First-principles data

| Crystal | Case | Method | Remark | Reverse activation barrier from the separately adsorbed products [eV] |
|---|---|---|---|---|
| reaction SiH2I2* → SiH2I* + I* on Si-terminated IrSi(011) (axes b < a < c) precovered with 2.5 CH2CHCH2 per nm² | in-plane cell area 1.57 nm² | optB88-vdW//rev-vdW-DF2 | the same calculation in rev-vdW-DF2 missed its lab check on clean surfaces' barriers; the saddle is mainly another motion than the bond's breaking | 2.65 |
| SiH4* + F* ⟶ SiH3* + HF* over the Si-terminated tetragonal-phase WSi2(112) slab precovered with 16.9 F atoms per nm² | in-plane cell area 1.24 nm² | optB88-vdW//rev-vdW-DF2 | the same calculation in rev-vdW-DF2 missed its lab check on clean surfaces' barriers; the surface itself rearranges; the layer rearranges into a higher form than its reference, and a lower one may exist; the layer has a lower arrangement that the search missed; may include a further rebuilding of the surface | 1.52 |
| SiH4* → SiH3* + H* step on ruthenium(0001) carrying 3.1 preadsorbed N,N'-dimethylacetamidinate (Me-amd) ligands per nm² | 1.59 nm² cell, Me-amd: N,N'-dimethylacetamidinate | optB88-vdW//rev-vdW-DF2 | the same calculation in rev-vdW-DF2 missed its lab check on clean surfaces' barriers | 0.78 |
| decomposition of SiH3CH3* to CH3* + SiH3* on t-MoSi2(112) with Si termination and a precoverage of 4.0 N(CH3)2/nm² | in-plane cell area 1.24 nm² | rev-vdW-DF2 | this method missed its lab check on clean surfaces' barriers; an adsorbed state may be short-lived; the barrier may be too low, as DFT didn't follow the whole path | 2.10 |